Calculated properties

Q: What does r²SCAN+rVV10 give for K2NaMoO3F3 (space group No. 146)?
A: The density is 3.49 g/cm³, the energy above competing phases is -39 meV/atom and the cohesive energy is 4.75 eV/atom.

Q: What does r2SCAN meta-GGA give for TlBiO2 (space group P2/c)?
A: The density is 8.62 g/cm³, the energy above competing phases is 17 meV/atom and the cohesive energy is 3.57 eV/atom.

Q: What does r²SCAN+U give for Ti3O4 (space group No. 14)?
A: The density is 4.72 g/cm³ and the energy above competing phases is 31 meV/atom.

Task: estimate the r²SCAN+U result for Tl4Ni3PdO14 (space group No. 166).
Answer: density 9.13 g/cm³ and energy above competing phases 51 meV/atom

Task: estimate the r2SCAN meta-GGA result for L10 MnGa.
Answer: density 7.31 g/cm³, energy above competing phases -52 meV/atom, cohesive energy 3.27 eV/atom and states at Fermi level 0.33 per eV per atom

Q: What does r2SCAN meta-GGA give for FeSn2 (space group I4/mcm)?
A: The density is 8.45 g/cm³, the energy above competing phases is 124 meV/atom, the cohesive energy is 3.60 eV/atom and the states at Fermi level is 0.18 per eV per atom.

Task: estimate the r2SCAN meta-GGA result for Ba2TiO4 (space group No. 14).
Answer: density 5.16 g/cm³, energy above competing phases -21 meV/atom and cohesive energy 6.16 eV/atom
Experimentally, Ba2TiO4 (P21/c) has a density of 5.3 g/cm³ (pycnometric).

Q: What does r²SCAN+U give for Ca2AgNi2V2O8(AsO4) (space group No. 14)?
A: The density is 4.51 g/cm³ and the energy above competing phases is 25 meV/atom.

Q: What does r²SCAN+rVV10 give for WSeS (space group No. 157)?
A: The density is 8.06 g/cm³, the energy above competing phases is 171 meV/atom and the cohesive energy is 5.32 eV/atom.

Task: estimate the r²SCAN+rVV10 result for CaAl2Sb2 (space group R-3m).
Answer: density 3.98 g/cm³, energy above competing phases 47 meV/atom and cohesive energy 3.58 eV/atom

Task: estimate the r2SCAN meta-GGA result for Pb2LuTaO6 (space group No. 146).
Answer: density 10.03 g/cm³, energy above competing phases 19 meV/atom and cohesive energy 6.09 eV/atom

Task: estimate the r²SCAN+U result for CoRh2O4 (space group No. 74).
Answer: density 7.03 g/cm³ and energy above competing phases 193 meV/atom

Q: What does r2SCAN meta-GGA give for CsBaP (space group No. 62)?
A: The density is 4.28 g/cm³, the energy above competing phases is -51 meV/atom and the cohesive energy is 2.93 eV/atom.

Task: estimate the r2SCAN meta-GGA result for GaZr2SbO8 (space group No. 71).
Answer: density 5.85 g/cm³, energy above competing phases 59 meV/atom and cohesive energy 6.00 eV/atom

Q: What does r2SCAN meta-GGA give for CoPtSi (space group No. 62)?
A: The density is 12.53 g/cm³, the energy above competing phases is 77 meV/atom, the cohesive energy is 5.49 eV/atom and the states at Fermi level is 0.37 per eV per atom.

Q: What does r2SCAN meta-GGA give for PtGe2 (space group Pnnm)?
A: The density is 10.64 g/cm³, the energy above competing phases is 16 meV/atom, the cohesive energy is 4.80 eV/atom and the states at Fermi level is 0.34 per eV per atom.

Q: What does r2SCAN meta-GGA give for MgZr2Te3 (space group No. 160)?
A: The density is 6.56 g/cm³, the cohesive energy is 4.26 eV/atom and the states at Fermi level is 0.093 per eV per atom.

Q: What does r²SCAN+rVV10 give for ordered GeAs0.5P0.5 (space group No. 186)?
A: The density is 4.50 g/cm³, the cohesive energy is 3.70 eV/atom and the states at Fermi level is 0.024 per eV per atom.

Q: What does r2SCAN meta-GGA give for Mg10N (space group No. 164)?
A: The density is 1.88 g/cm³, the energy above competing phases is 69 meV/atom, the cohesive energy is 2.13 eV/atom and the states at Fermi level is 0.35 per eV per atom.

Q: What does DFT (PBEsol) give for MgNi (space group No. 123)?
A: The density is 5.06 g/cm³, the energy above competing phases is 76 meV/atom and the states at Fermi level is 0.56 per eV per atom.

Q: What does r2SCAN meta-GGA give for ZnBeSiO4 (space group No. 148)?
A: The density is 3.77 g/cm³, the energy above competing phases is 91 meV/atom and the cohesive energy is 5.59 eV/atom.

Q: What does r²SCAN+rVV10 give for Sr5As4 (space group No. 64)?
A: The density is 4.61 g/cm³, the energy above competing phases is -10 meV/atom and the cohesive energy is 3.80 eV/atom.

Q: What does r²SCAN+rVV10 give for Ba7Pt2Bi2 (space group No. 44)?
A: The density is 6.66 g/cm³, the energy above competing phases is 157 meV/atom, the cohesive energy is 3.75 eV/atom and the states at Fermi level is 0.60 per eV per atom.

Task: estimate the r2SCAN meta-GGA result for LiMg2InS4 (space group No. 10).
Answer: density 3.43 g/cm³, energy above competing phases 66 meV/atom and cohesive energy 3.73 eV/atom

Task: estimate the r2SCAN meta-GGA result for Ni4Ru2Rh (space group I4/mmm).
Answer: density 10.75 g/cm³, energy above competing phases 137 meV/atom, cohesive energy 5.10 eV/atom and states at Fermi level 1.16 per eV per atom

Task: estimate the r2SCAN meta-GGA result for MgSnN2 (space group Pna21).
Answer: density 5.10 g/cm³, energy above competing phases -111 meV/atom and cohesive energy 4.14 eV/atom

Task: estimate the r2SCAN meta-GGA result for Li12Ca2La2Te3 (space group No. 129).
Answer: density 2.75 g/cm³, energy above competing phases 27 meV/atom, cohesive energy 2.56 eV/atom and states at Fermi level 0.43 per eV per atom

Q: What does r2SCAN meta-GGA give for ScPt2Zn (space group I4/mmm)?
A: The density is 13.29 g/cm³, the energy above competing phases is -18 meV/atom, the cohesive energy is 5.25 eV/atom and the states at Fermi level is 0.27 per eV per atom.

Q: What does r2SCAN meta-GGA give for Y2AuH4 (space group No. 139)?
A: The density is 7.49 g/cm³, the energy above competing phases is 171 meV/atom, the cohesive energy is 3.61 eV/atom and the states at Fermi level is 0.18 per eV per atom.

Q: What does r2SCAN meta-GGA give for SnTe (space group No. 160)?
A: The density is 6.22 g/cm³, the energy above competing phases is -37 meV/atom and the cohesive energy is 3.03 eV/atom.
In experiments on SnTe (Fm-3m), the density is 6.45 g/cm³ (298 K) and the cohesive energy is 568 kJ/mol (heats of formation).

Task: estimate the r2SCAN meta-GGA result for Mg2MoB6 (space group P6/mmm).
Answer: density 4.28 g/cm³, cohesive energy 5.45 eV/atom and states at Fermi level 0.134 per eV per atom

Q: What does r²SCAN+U give for Sm2Mo3O12 (space group Pba2)?
A: The density is 4.38 g/cm³ and the energy above competing phases is 15 meV/atom.
Experimentally, Sm2Mo3O12 (phase not stated) has a density of 5.36 g/cm³.